Simulation summary

HfV (Pm-3m), spin arrangement: tetrahedral | DFT-PBEsol | net magnetization 0.00 μB per atom
PdPtLiZn (I4/mmm) | PET-OMAD-S (machine-learned potential) (remark: without LO-TO splitting) | maximum zone-center phonon frequency (no LO-TO splitting) 451 cm^-1
VTiAs2 (Pmc21) | MACE-MPA-0 (machine-learned potential) | formation energy -0.67 eV/atom
Ti2Pt3S6Se4 (P3m1) | r²SCAN+D3(BJ) | formation energy -0.85 eV/atom